DFT results

At the DFT (r2SCAN) level, VPtGa2 (space group P4/mmm) shows an ab-plane ρ × λ of 12.20 10⁻¹⁶ Ω m² and a ρλ along the c-axis of 9.111 10⁻¹⁶ Ω m².
According to DFT (PBEsol), ordered In0.5Al0.5Ge (space group P4/mmm) has an ab-plane ρ × λ of 6.378 10⁻¹⁶ Ω m² and a ρλ along the c-axis of 11.74 10⁻¹⁶ Ω m².
According to DFT (r2SCAN), LaPtP (lanthanum platinum phosphide) (space group P-6m2) has an ab-plane ρ × λ of 33.91 10⁻¹⁶ Ω m² and a ρλ along the c-axis of 29.48 10⁻¹⁶ Ω m².
According to optB88-vdW, NiRu2 intermetallic (space group P-3m1) has an ab-plane ρ × λ of 3.881 10⁻¹⁶ Ω m² and a ρλ along the c-axis of 6.070 10⁻¹⁶ Ω m².
According to DFT (PBEsol), AlLaPt intermetallic (space group P4/nmm) has an ab-plane ρ × λ of 11.71 10⁻¹⁶ Ω m², a ρλ along the c-axis of 21.04 10⁻¹⁶ Ω m², a Hill-averaged Poisson ratio of 0.414, a polycrystalline longitudinal sound velocity of 3.337 km s⁻¹, a shear sound speed (polycrystalline) of 1.276 km s⁻¹ and a Debye temperature (elastic) of 154.9 K.
At the DFT (PBEsol) level, Sc3ZrSb2 (space group P-4m2) shows an ab-plane ρ × λ of 14.36 10⁻¹⁶ Ω m², a ρλ along the c-axis of 44.71 10⁻¹⁶ Ω m², a Hill-averaged Poisson ratio of 0.295, a polycrystalline longitudinal sound velocity of 4.926 km s⁻¹, a shear sound speed (polycrystalline) of 2.658 km s⁻¹ and a Debye temperature (elastic) of 313.2 K.
According to DFT (PBEsol), V2Ru3 (space group I4/mmm) has an ab-plane ρ × λ of 9.736 10⁻¹⁶ Ω m², a ρλ along the c-axis of 24.52 10⁻¹⁶ Ω m², a Hill-averaged Poisson ratio of 0.329, a polycrystalline longitudinal sound velocity of 6.332 km s⁻¹, a shear sound speed (polycrystalline) of 3.195 km s⁻¹ and a Debye temperature (elastic) of 449.6 K.
According to DFT (r2SCAN), TiPdCu intermetallic (space group I4mm) has an ab-plane ρ × λ of 13.25 10⁻¹⁶ Ω m² and a ρλ along the c-axis of 19.37 10⁻¹⁶ Ω m².
According to DFT (PBEsol), Nb2W2CN (space group I-4m2) has an ab-plane ρ × λ of 11.05 10⁻¹⁶ Ω m², a ρλ along the c-axis of 13.88 10⁻¹⁶ Ω m², a Hill-averaged Poisson ratio of 0.265, a polycrystalline longitudinal sound velocity of 6.428 km s⁻¹, a shear sound speed (polycrystalline) of 3.634 km s⁻¹ and a Debye temperature (elastic) of 517.5 K.
At the DFT (r2SCAN) level, BaSr (space group P-6m2) shows an ab-plane ρ × λ of 44.10 10⁻¹⁶ Ω m² and a ρλ along the c-axis of 28.60 10⁻¹⁶ Ω m².
At the BEEF-vdW level, ZrAl intermetallic (space group P4/mmm) shows an ab-plane ρ × λ of 8.503 10⁻¹⁶ Ω m² and a ρλ along the c-axis of 13.41 10⁻¹⁶ Ω m².
At the DFT (PBEsol) level, NbNiGe (niobium nickel germanide) (space group P4/nmm) shows an ab-plane ρ × λ of 17.14 10⁻¹⁶ Ω m², a ρλ along the c-axis of 7.419 10⁻¹⁶ Ω m², a Hill-averaged Poisson ratio of 0.321, a polycrystalline longitudinal sound velocity of 5.973 km s⁻¹, a shear sound speed (polycrystalline) of 3.067 km s⁻¹ and a Debye temperature (elastic) of 424.0 K.
At the DFT (PBEsol) level, Sc2IrNi3 intermetallic (space group R-3m) shows an ab-plane ρ × λ of 9.864 10⁻¹⁶ Ω m², a ρλ along the c-axis of 10.12 10⁻¹⁶ Ω m², a Hill-averaged Poisson ratio of 0.320, a polycrystalline longitudinal sound velocity of 5.531 km s⁻¹, a shear sound speed (polycrystalline) of 2.844 km s⁻¹ and a Debye temperature (elastic) of 393.9 K.
According to DFT (r2SCAN), HfCuNi intermetallic (space group I4mm) (in the HfPdNi lattice) has an ab-plane ρ × λ of 13.47 10⁻¹⁶ Ω m² and a ρλ along the c-axis of 17.93 10⁻¹⁶ Ω m².
At the DFT (PBEsol) level, Ba2AlAu intermetallic (space group P3m1) (in the Ba2MgAu lattice) shows an ab-plane ρ × λ of 19.89 10⁻¹⁶ Ω m² and a ρλ along the c-axis of 33.77 10⁻¹⁶ Ω m².
At the DFT (r2SCAN) level, TiIr2Al intermetallic (space group I4/mmm) shows an ab-plane ρ × λ of 225.9 10⁻¹⁶ Ω m² and a ρλ along the c-axis of 5.585 10⁻¹⁶ Ω m².
According to DFT (PBEsol), LiAg intermetallic (space group R-3m) has an ab-plane ρ × λ of 8.018 10⁻¹⁶ Ω m² and a ρλ along the c-axis of 11.12 10⁻¹⁶ Ω m².
According to DFT (r2SCAN), platinum (Pt) (space group I4/mmm) has an ab-plane ρ × λ of 4.099 10⁻¹⁶ Ω m², a ρλ along the c-axis of 3.426 10⁻¹⁶ Ω m² and a total energy with respect to the face-centered cubic phase of -4.58 meV/atom.
At the DFT (r2SCAN) level, YRuGa intermetallic (space group P-6m2) shows an ab-plane ρ × λ of 8.743 10⁻¹⁶ Ω m² and a ρλ along the c-axis of 23.93 10⁻¹⁶ Ω m².
According to BEEF-vdW, ruthenium monoboride (RuB) (space group I41md) has an ab-plane ρ × λ of 9.856 10⁻¹⁶ Ω m² and a ρλ along the c-axis of 10.63 10⁻¹⁶ Ω m².
According to DFT (PBEsol), CoAuSn4 intermetallic (space group P4/mmm) has an ab-plane ρ × λ of 15.58 10⁻¹⁶ Ω m², a ρλ along the c-axis of 13.23 10⁻¹⁶ Ω m², a Hill-averaged Poisson ratio of 0.374, a polycrystalline longitudinal sound velocity of 3.623 km s⁻¹, a shear sound speed (polycrystalline) of 1.624 km s⁻¹ and a Debye temperature (elastic) of 195.2 K.
According to DFT (PBEsol), La2ZnO2 (lanthanum zinc oxide) (space group I4/mmm) has an ab-plane ρ × λ of 14.28 10⁻¹⁶ Ω m², a Hill-averaged Poisson ratio of 0.328, a polycrystalline longitudinal sound velocity of 3.833 km s⁻¹, a shear sound speed (polycrystalline) of 1.938 km s⁻¹ and a Debye temperature (elastic) of 233.7 K.
According to DFT (PBEsol), SrY2P (strontium yttrium phosphide) (space group R-3m) (in the CaY2P lattice) has an ab-plane ρ × λ of 18.02 10⁻¹⁶ Ω m² and a ρλ along the c-axis of 40.33 10⁻¹⁶ Ω m².
According to DFT (r2SCAN), TiPt2Ag (space group I4/mmm) has an ab-plane ρ × λ of 17.38 10⁻¹⁶ Ω m² and a ρλ along the c-axis of 9.017 10⁻¹⁶ Ω m².